Computed values

PbThMo10Re2Se6S10 (space group P-1) | DFT-r2SCAN | bulk modulus B 87 GPa
Sc4HfN5 (space group I4/m) | DFT-r2SCAN | bulk modulus B 227 GPa